Simulation summary

Q: What does PBEsol ΔSCF on r²SCAN+rVV10 geometries give for a surface Hf atom (bonded to 4 O and 2 F, and to O of the adsorbate; 3.3 Å below the adsorbate-free surface's top heavy atom) beside intact adsorbed H2O2 on amorphous HfO2 bearing 6.7 fluorine atoms per square nanometer (coverage 0.84 per nm²) (remark: its lab check passed, but had no case like this; one small patch, and a learned potential made the glass; the surface is metastable, as it has a lower form; a bond of the surface opens; less sure for a transition metal in a compound)?
A: The core-level Hf 4f7/2 binding-energy shift (relative to the substrate's own line) is 0.77 eV.

Task: estimate the PBEsol ΔSCF on r²SCAN+rVV10 geometries result for a Hf atom (bonded to 4 N, and to 2 O of the surface) of intact adsorbed Hf(NMe2)4 on hydroxylated wurtzite ZnO(0001) (5.6 bridging OH/nm²) (coverage 0.92 per nm²) (remark: not checked against measurements; the slab has an unscreened polarization field; a bond of the surface opens; less sure for a transition metal in a compound).
Answer: core-level Hf 4f7/2 binding-energy shift (relative to Hf bonded to 4 N in gaseous Hf(NMe2)4) -1.65 eV

Q: What does r²SCAN ΔSCF on r²SCAN+rVV10 geometries give for a Hf atom (bonded to 3 N and 5 C) of intact adsorbed HfCp(NMe2)3 on hydroxylated anatase TiO2(001), with 4.7 terminal OH per nm² (coverage 0.78 per nm²) (remark: not checked against measurements; the real surface's full reconstruction is left out; at best metastable, as a reacted form is lower; less sure for a transition metal in a compound)?
A: The core-level Hf 4f7/2 binding-energy shift (relative to Hf bonded to 3 N and 5 C in gaseous HfCp(NMe2)3) is 0.71 eV, the initial-state part of the Hf 4f7/2 shift (relative to Hf bonded to 3 N and 5 C in gaseous HfCp(NMe2)3) is 1.66 eV and the final-state (screening) part of the Hf 4f7/2 shift (relative to Hf bonded to 3 N and 5 C in gaseous HfCp(NMe2)3) is -0.95 eV.